{"formula": "α-cristobalite SiO2(101) surface with 4.9 single silanol groups per nm²", "case": "band of the Sn-O stretch of OH bonded to Hf and Sn (one mode per cell) at the reacting site after the step Sn-O-H* + HfCl4 → Sn-O-HfCl3* + HCl (earlier: SnCl4 binds at O-H and loses Cl as HCl, then H2O replaces the grafted group's Cl with OH, releasing HCl (three times)), 1.6 nm² cell", "xc": "r2SCAN+rVV10", "remark": "such values missed their lab check in r2SCAN+rVV10; the product may have lower forms; less sure, as it couples to atoms that were held", "harmonic wavenumber [cm-1]": 506}